DFT results

Calculations on tetragonal Al₈Cu₄Dy [I4/mmm] (face: (0 0 1)) with a learned potential, on slabs that it relaxed and DFT didn't yield an average surface energy of the equilibrium crystal shape from slabs relaxed with a machine-learned potential rather than DFT of 1.38 J/m², an area fraction of the dominant facet family in the Wulff shape (MLIP-relaxed slabs, no DFT relaxation) of 30 %, a flatness of the equilibrium crystal shape from slabs relaxed with a machine-learning potential rather than DFT of 1, a Wulff shape elongation (MLIP-relaxed slabs, no DFT relaxation) of 1.03, a Wulff particle sphericity Ψ (surface slabs relaxed by a machine-learning force field, not DFT) of 0.96 and an area fraction of {001} facets in the Wulff shape (MLIP-relaxed slabs, no DFT relaxation) of 2 %.
With a learned potential, on slabs that it relaxed and DFT didn't, we obtain for cubic As₂Cu₃In₅Se₆ [I4̄3m] an average surface energy of the equilibrium crystal shape from slabs relaxed with a machine-learned potential rather than DFT of 0.59 J/m², an area fraction of the dominant facet family in the Wulff shape (MLIP-relaxed slabs, no DFT relaxation) of 100 %, a flatness of the equilibrium crystal shape from slabs relaxed with a machine-learning potential rather than DFT of 1, a Wulff shape elongation (MLIP-relaxed slabs, no DFT relaxation) of 1 and a Wulff particle sphericity Ψ (surface slabs relaxed by a machine-learning force field, not DFT) of 0.90.
With a learned potential, on slabs that it relaxed and DFT didn't, we obtain for monoclinic GaInO₃ [C2/m] an average surface energy of the equilibrium crystal shape from slabs relaxed with a machine-learned potential rather than DFT of 1.10 J/m², an area fraction of the dominant facet family in the Wulff shape (MLIP-relaxed slabs, no DFT relaxation) of 47 %, a flatness of the equilibrium crystal shape from slabs relaxed with a machine-learning potential rather than DFT of 1.85, a Wulff shape elongation (MLIP-relaxed slabs, no DFT relaxation) of 1.2 and a Wulff particle sphericity Ψ (surface slabs relaxed by a machine-learning force field, not DFT) of 0.82.
With a learned potential, on slabs that it relaxed and DFT didn't, we obtain for RuIr [P-6m2] (face: (0 0 1)) an average surface energy of the equilibrium crystal shape from slabs relaxed with a machine-learned potential rather than DFT of 3.47 J/m², an area fraction of the dominant facet family in the Wulff shape (MLIP-relaxed slabs, no DFT relaxation) of 49 %, a flatness of the equilibrium crystal shape from slabs relaxed with a machine-learning potential rather than DFT of 1.04, a Wulff shape elongation (MLIP-relaxed slabs, no DFT relaxation) of 1, a Wulff particle sphericity Ψ (surface slabs relaxed by a machine-learning force field, not DFT) of 0.95 and an area fraction of {001} facets in the Wulff shape (MLIP-relaxed slabs, no DFT relaxation) of 15 %.
Calculations on Mg [P-6m2] with a learned potential, on slabs that it relaxed and DFT didn't yield an average surface energy of the equilibrium crystal shape from slabs relaxed with a machine-learned potential rather than DFT of 0.58 J/m², an area fraction of the dominant facet family in the Wulff shape (MLIP-relaxed slabs, no DFT relaxation) of 34 %, a flatness of the equilibrium crystal shape from slabs relaxed with a machine-learning potential rather than DFT of 1.51, a Wulff shape elongation (MLIP-relaxed slabs, no DFT relaxation) of 1 and a Wulff particle sphericity Ψ (surface slabs relaxed by a machine-learning force field, not DFT) of 0.91.
With a learned potential, on slabs that it relaxed and DFT didn't, we obtain for rhombohedral Ga₆GeRb [R3̄m] an average surface energy of the equilibrium crystal shape from slabs relaxed with a machine-learned potential rather than DFT of 0.43 J/m², an area fraction of the dominant facet family in the Wulff shape (MLIP-relaxed slabs, no DFT relaxation) of 35 %, a flatness of the equilibrium crystal shape from slabs relaxed with a machine-learning potential rather than DFT of 1.59, a Wulff shape elongation (MLIP-relaxed slabs, no DFT relaxation) of 1 and a Wulff particle sphericity Ψ (surface slabs relaxed by a machine-learning force field, not DFT) of 0.89.
With a learned potential, on slabs that it relaxed and DFT didn't, we obtain for Rb2NaNbF6 [I4/mmm] an average surface energy of the equilibrium crystal shape from slabs relaxed with a machine-learned potential rather than DFT of 0.46 J/m², an area fraction of the dominant facet family in the Wulff shape (MLIP-relaxed slabs, no DFT relaxation) of 38 %, a flatness of the equilibrium crystal shape from slabs relaxed with a machine-learning potential rather than DFT of 1, a Wulff shape elongation (MLIP-relaxed slabs, no DFT relaxation) of 1.03 and a Wulff particle sphericity Ψ (surface slabs relaxed by a machine-learning force field, not DFT) of 0.95.
With a learned potential, on slabs that it relaxed and DFT didn't, we obtain for monoclinic Hg₁₃Se₂ [C2/m] an average surface energy of the equilibrium crystal shape from slabs relaxed with a machine-learned potential rather than DFT of 0.30 J/m², an area fraction of the dominant facet family in the Wulff shape (MLIP-relaxed slabs, no DFT relaxation) of 38 %, a flatness of the equilibrium crystal shape from slabs relaxed with a machine-learning potential rather than DFT of 1.64, a Wulff shape elongation (MLIP-relaxed slabs, no DFT relaxation) of 1.07 and a Wulff particle sphericity Ψ (surface slabs relaxed by a machine-learning force field, not DFT) of 0.85.
Calculations on trigonal Bi₂C₆In₃TaZr₆ [P3̄m1] (face: (0 1 7)) with a learned potential, on slabs that it relaxed and DFT didn't yield an average surface energy of the equilibrium crystal shape from slabs relaxed with a machine-learned potential rather than DFT of 0.59 J/m², an area fraction of the dominant facet family in the Wulff shape (MLIP-relaxed slabs, no DFT relaxation) of 71 %, a flatness of the equilibrium crystal shape from slabs relaxed with a machine-learning potential rather than DFT of 5.29, a Wulff shape elongation (MLIP-relaxed slabs, no DFT relaxation) of 1, a Wulff particle sphericity Ψ (surface slabs relaxed by a machine-learning force field, not DFT) of 0.58 and an area fraction of {017} facets in the Wulff shape (MLIP-relaxed slabs, no DFT relaxation) of 24 %.
With a learned potential, on slabs that it relaxed and DFT didn't, we obtain for tetragonal Ni₆SiTe₂ [I4mm] an average surface energy of the equilibrium crystal shape from slabs relaxed with a machine-learned potential rather than DFT of 0.93 J/m², an area fraction of the dominant facet family in the Wulff shape (MLIP-relaxed slabs, no DFT relaxation) of 53 %, a flatness of the equilibrium crystal shape from slabs relaxed with a machine-learning potential rather than DFT of 2.3, a Wulff shape elongation (MLIP-relaxed slabs, no DFT relaxation) of 1 and a Wulff particle sphericity Ψ (surface slabs relaxed by a machine-learning force field, not DFT) of 0.81.
With a learned potential, on slabs that it relaxed and DFT didn't, we obtain for Li2PbGeTe4 [I-42m] an average surface energy of the equilibrium crystal shape from slabs relaxed with a machine-learned potential rather than DFT of 0.36 J/m², an area fraction of the dominant facet family in the Wulff shape (MLIP-relaxed slabs, no DFT relaxation) of 53 %, a flatness of the equilibrium crystal shape from slabs relaxed with a machine-learning potential rather than DFT of 1, a Wulff shape elongation (MLIP-relaxed slabs, no DFT relaxation) of 1.05 and a Wulff particle sphericity Ψ (surface slabs relaxed by a machine-learning force field, not DFT) of 0.95.
Calculations on Zn3N2 [Ia-3] with a learned potential, on slabs that it relaxed and DFT didn't yield an average surface energy of the equilibrium crystal shape from slabs relaxed with a machine-learned potential rather than DFT of 1.04 J/m², an area fraction of the dominant facet family in the Wulff shape (MLIP-relaxed slabs, no DFT relaxation) of 96 %, a flatness of the equilibrium crystal shape from slabs relaxed with a machine-learning potential rather than DFT of 1, a Wulff shape elongation (MLIP-relaxed slabs, no DFT relaxation) of 1 and a Wulff particle sphericity Ψ (surface slabs relaxed by a machine-learning force field, not DFT) of 0.87.
Calculations on SrO2 [I4/mmm] with a learned potential, on slabs that it relaxed and DFT didn't yield an average surface energy of the equilibrium crystal shape from slabs relaxed with a machine-learned potential rather than DFT of 0.53 J/m², an area fraction of the dominant facet family in the Wulff shape (MLIP-relaxed slabs, no DFT relaxation) of 51 %, a flatness of the equilibrium crystal shape from slabs relaxed with a machine-learning potential rather than DFT of 1.92, a Wulff shape elongation (MLIP-relaxed slabs, no DFT relaxation) of 1 and a Wulff particle sphericity Ψ (surface slabs relaxed by a machine-learning force field, not DFT) of 0.77.
Calculations on orthorhombic Ag₂F₄Zn [Pbam] with a learned potential, on slabs that it relaxed and DFT didn't yield an average surface energy of the equilibrium crystal shape from slabs relaxed with a machine-learned potential rather than DFT of 0.47 J/m², an area fraction of the dominant facet family in the Wulff shape (MLIP-relaxed slabs, no DFT relaxation) of 35 %, a flatness of the equilibrium crystal shape from slabs relaxed with a machine-learning potential rather than DFT of 1.2, a Wulff shape elongation (MLIP-relaxed slabs, no DFT relaxation) of 1.14 and a Wulff particle sphericity Ψ (surface slabs relaxed by a machine-learning force field, not DFT) of 0.92.
With a learned potential, on slabs that it relaxed and DFT didn't, we obtain for Zr5TiGeN2Te [Pmmn] an average surface energy of the equilibrium crystal shape from slabs relaxed with a machine-learned potential rather than DFT of 1.71 J/m², an area fraction of the dominant facet family in the Wulff shape (MLIP-relaxed slabs, no DFT relaxation) of 28 %, a flatness of the equilibrium crystal shape from slabs relaxed with a machine-learning potential rather than DFT of 1.4, a Wulff shape elongation (MLIP-relaxed slabs, no DFT relaxation) of 1.21 and a Wulff particle sphericity Ψ (surface slabs relaxed by a machine-learning force field, not DFT) of 0.91.
Calculations on trigonal Au₂Te₆Ti [P3̄m1] with a learned potential, on slabs that it relaxed and DFT didn't yield an average surface energy of the equilibrium crystal shape from slabs relaxed with a machine-learned potential rather than DFT of 0.37 J/m², an area fraction of the dominant facet family in the Wulff shape (MLIP-relaxed slabs, no DFT relaxation) of 46 %, a flatness of the equilibrium crystal shape from slabs relaxed with a machine-learning potential rather than DFT of 1.39, a Wulff shape elongation (MLIP-relaxed slabs, no DFT relaxation) of 1 and a Wulff particle sphericity Ψ (surface slabs relaxed by a machine-learning force field, not DFT) of 0.88.
Calculations on tetragonal CaCuSb [P4/nmm] with a learned potential, on slabs that it relaxed and DFT didn't yield an average surface energy of the equilibrium crystal shape from slabs relaxed with a machine-learned potential rather than DFT of 0.73 J/m², an area fraction of the dominant facet family in the Wulff shape (MLIP-relaxed slabs, no DFT relaxation) of 57 %, a flatness of the equilibrium crystal shape from slabs relaxed with a machine-learning potential rather than DFT of 1.39, a Wulff shape elongation (MLIP-relaxed slabs, no DFT relaxation) of 1 and a Wulff particle sphericity Ψ (surface slabs relaxed by a machine-learning force field, not DFT) of 0.89.
Calculations on trigonal C₃Mg₅Nb₂O₆Ti₂ [P3̄m1] with a learned potential, on slabs that it relaxed and DFT didn't yield an average surface energy of the equilibrium crystal shape from slabs relaxed with a machine-learned potential rather than DFT of 1.45 J/m², an area fraction of the dominant facet family in the Wulff shape (MLIP-relaxed slabs, no DFT relaxation) of 100 %, a flatness of the equilibrium crystal shape from slabs relaxed with a machine-learning potential rather than DFT of 1, a Wulff shape elongation (MLIP-relaxed slabs, no DFT relaxation) of 1 and a Wulff particle sphericity Ψ (surface slabs relaxed by a machine-learning force field, not DFT) of 0.81.
Calculations on tetragonal Ge₃Nb₅ (face: (0 0 1)) with a learned potential, on slabs that it relaxed and DFT didn't yield an average surface energy of the equilibrium crystal shape from slabs relaxed with a machine-learned potential rather than DFT of 2.42 J/m², an area fraction of the dominant facet family in the Wulff shape (MLIP-relaxed slabs, no DFT relaxation) of 30 %, a flatness of the equilibrium crystal shape from slabs relaxed with a machine-learning potential rather than DFT of 1.15, a Wulff shape elongation (MLIP-relaxed slabs, no DFT relaxation) of 1, a Wulff particle sphericity Ψ (surface slabs relaxed by a machine-learning force field, not DFT) of 0.98 and an area fraction of {001} facets in the Wulff shape (MLIP-relaxed slabs, no DFT relaxation) of 3 %.
Calculations on rhombohedral Cl₅Cu₂Li₂NaSi₄Sr₈ [R3̄m] with a learned potential, on slabs that it relaxed and DFT didn't yield an average surface energy of the equilibrium crystal shape from slabs relaxed with a machine-learned potential rather than DFT of 0.55 J/m², an area fraction of the dominant facet family in the Wulff shape (MLIP-relaxed slabs, no DFT relaxation) of 43 %, a flatness of the equilibrium crystal shape from slabs relaxed with a machine-learning potential rather than DFT of 1.84, a Wulff shape elongation (MLIP-relaxed slabs, no DFT relaxation) of 1 and a Wulff particle sphericity Ψ (surface slabs relaxed by a machine-learning force field, not DFT) of 0.86.
Calculations on α-PbO2-type SnO2 [Pbcn] with a learned potential, on slabs that it relaxed and DFT didn't yield an average surface energy of the equilibrium crystal shape from slabs relaxed with a machine-learned potential rather than DFT of 1.78 J/m², an area fraction of the dominant facet family in the Wulff shape (MLIP-relaxed slabs, no DFT relaxation) of 43 %, a flatness of the equilibrium crystal shape from slabs relaxed with a machine-learning potential rather than DFT of 1.07, a Wulff shape elongation (MLIP-relaxed slabs, no DFT relaxation) of 1.05 and a Wulff particle sphericity Ψ (surface slabs relaxed by a machine-learning force field, not DFT) of 0.95.
Calculations on RbSi2O3(AsO4) [P42/m] with a learned potential, on slabs that it relaxed and DFT didn't yield an average surface energy of the equilibrium crystal shape from slabs relaxed with a machine-learned potential rather than DFT of 0.34 J/m², an area fraction of the dominant facet family in the Wulff shape (MLIP-relaxed slabs, no DFT relaxation) of 90 %, a flatness of the equilibrium crystal shape from slabs relaxed with a machine-learning potential rather than DFT of 1, a Wulff shape elongation (MLIP-relaxed slabs, no DFT relaxation) of 4.97 and a Wulff particle sphericity Ψ (surface slabs relaxed by a machine-learning force field, not DFT) of 0.66.
With a learned potential, on slabs that it relaxed and DFT didn't, we obtain for cubic K₃O₄P [P2₁3] an average surface energy of the equilibrium crystal shape from slabs relaxed with a machine-learned potential rather than DFT of 0.46 J/m², an area fraction of the dominant facet family in the Wulff shape (MLIP-relaxed slabs, no DFT relaxation) of 72 %, a flatness of the equilibrium crystal shape from slabs relaxed with a machine-learning potential rather than DFT of 1, a Wulff shape elongation (MLIP-relaxed slabs, no DFT relaxation) of 1 and a Wulff particle sphericity Ψ (surface slabs relaxed by a machine-learning force field, not DFT) of 0.95.
With a learned potential, on slabs that it relaxed and DFT didn't, we obtain for hexagonal Hf [P6̄2m] an average surface energy of the equilibrium crystal shape from slabs relaxed with a machine-learned potential rather than DFT of 1.84 J/m², an area fraction of the dominant facet family in the Wulff shape (MLIP-relaxed slabs, no DFT relaxation) of 40 %, a flatness of the equilibrium crystal shape from slabs relaxed with a machine-learning potential rather than DFT of 1.22, a Wulff shape elongation (MLIP-relaxed slabs, no DFT relaxation) of 1 and a Wulff particle sphericity Ψ (surface slabs relaxed by a machine-learning force field, not DFT) of 0.95.
Calculations on orthorhombic AlGe₂SbZr₂ [Cmcm] with a learned potential, on slabs that it relaxed and DFT didn't yield an average surface energy of the equilibrium crystal shape from slabs relaxed with a machine-learned potential rather than DFT of 1.38 J/m², an area fraction of the dominant facet family in the Wulff shape (MLIP-relaxed slabs, no DFT relaxation) of 33 %, a flatness of the equilibrium crystal shape from slabs relaxed with a machine-learning potential rather than DFT of 1.47, a Wulff shape elongation (MLIP-relaxed slabs, no DFT relaxation) of 1.05 and a Wulff particle sphericity Ψ (surface slabs relaxed by a machine-learning force field, not DFT) of 0.91.
Calculations on trigonal BCsTe₂Zr₂ [P3̄m1] with a learned potential, on slabs that it relaxed and DFT didn't yield an average surface energy of the equilibrium crystal shape from slabs relaxed with a machine-learned potential rather than DFT of 0.48 J/m², an area fraction of the dominant facet family in the Wulff shape (MLIP-relaxed slabs, no DFT relaxation) of 38 %, a flatness of the equilibrium crystal shape from slabs relaxed with a machine-learning potential rather than DFT of 1, a Wulff shape elongation (MLIP-relaxed slabs, no DFT relaxation) of 1.06 and a Wulff particle sphericity Ψ (surface slabs relaxed by a machine-learning force field, not DFT) of 0.91.
With a learned potential, on slabs that it relaxed and DFT didn't, we obtain for orthorhombic C₅N₁₀RbY₃ [Pnna] an average surface energy of the equilibrium crystal shape from slabs relaxed with a machine-learned potential rather than DFT of 0.77 J/m², an area fraction of the dominant facet family in the Wulff shape (MLIP-relaxed slabs, no DFT relaxation) of 44 %, a flatness of the equilibrium crystal shape from slabs relaxed with a machine-learning potential rather than DFT of 1.17, a Wulff shape elongation (MLIP-relaxed slabs, no DFT relaxation) of 1.67 and a Wulff particle sphericity Ψ (surface slabs relaxed by a machine-learning force field, not DFT) of 0.88.
With a learned potential, on slabs that it relaxed and DFT didn't, we obtain for tetragonal Ag₂CdGeO₄ [I4̄2m] (face: (0 0 1)) an average surface energy of the equilibrium crystal shape from slabs relaxed with a machine-learned potential rather than DFT of 0.72 J/m², an area fraction of the dominant facet family in the Wulff shape (MLIP-relaxed slabs, no DFT relaxation) of 46 %, a flatness of the equilibrium crystal shape from slabs relaxed with a machine-learning potential rather than DFT of 1, a Wulff shape elongation (MLIP-relaxed slabs, no DFT relaxation) of 1.31, a Wulff particle sphericity Ψ (surface slabs relaxed by a machine-learning force field, not DFT) of 0.88 and an area fraction of {001} facets in the Wulff shape (MLIP-relaxed slabs, no DFT relaxation) of 9 %.
With a learned potential, on slabs that it relaxed and DFT didn't, we obtain for tetragonal BaCo₂Nd₂Si₂ [I4/mmm] an average surface energy of the equilibrium crystal shape from slabs relaxed with a machine-learned potential rather than DFT of 0.86 J/m², an area fraction of the dominant facet family in the Wulff shape (MLIP-relaxed slabs, no DFT relaxation) of 45 %, a flatness of the equilibrium crystal shape from slabs relaxed with a machine-learning potential rather than DFT of 2.08, a Wulff shape elongation (MLIP-relaxed slabs, no DFT relaxation) of 1 and a Wulff particle sphericity Ψ (surface slabs relaxed by a machine-learning force field, not DFT) of 0.85.
With a learned potential, on slabs that it relaxed and DFT didn't, we obtain for cubic Ge₅Ir₈Li₃ [Pm3̄m] an average surface energy of the equilibrium crystal shape from slabs relaxed with a machine-learned potential rather than DFT of 1.83 J/m², an area fraction of the dominant facet family in the Wulff shape (MLIP-relaxed slabs, no DFT relaxation) of 71 %, a flatness of the equilibrium crystal shape from slabs relaxed with a machine-learning potential rather than DFT of 1, a Wulff shape elongation (MLIP-relaxed slabs, no DFT relaxation) of 1 and a Wulff particle sphericity Ψ (surface slabs relaxed by a machine-learning force field, not DFT) of 0.95.
Calculations on tetragonal Cu₇NiO₈ [P4/mmm] (face: (0 0 1)) with a learned potential, on slabs that it relaxed and DFT didn't yield an average surface energy of the equilibrium crystal shape from slabs relaxed with a machine-learned potential rather than DFT of 0.63 J/m², an area fraction of the dominant facet family in the Wulff shape (MLIP-relaxed slabs, no DFT relaxation) of 50 %, a flatness of the equilibrium crystal shape from slabs relaxed with a machine-learning potential rather than DFT of 2.66, a Wulff shape elongation (MLIP-relaxed slabs, no DFT relaxation) of 1, a Wulff particle sphericity Ψ (surface slabs relaxed by a machine-learning force field, not DFT) of 0.77 and an area fraction of {001} facets in the Wulff shape (MLIP-relaxed slabs, no DFT relaxation) of 50 %.
Calculations on Fe4Co2GaSb2 [Cmcm] with a learned potential, on slabs that it relaxed and DFT didn't yield an average surface energy of the equilibrium crystal shape from slabs relaxed with a machine-learned potential rather than DFT of 1.24 J/m², an area fraction of the dominant facet family in the Wulff shape (MLIP-relaxed slabs, no DFT relaxation) of 41 %, a flatness of the equilibrium crystal shape from slabs relaxed with a machine-learning potential rather than DFT of 1.03, a Wulff shape elongation (MLIP-relaxed slabs, no DFT relaxation) of 1.47 and a Wulff particle sphericity Ψ (surface slabs relaxed by a machine-learning force field, not DFT) of 0.92.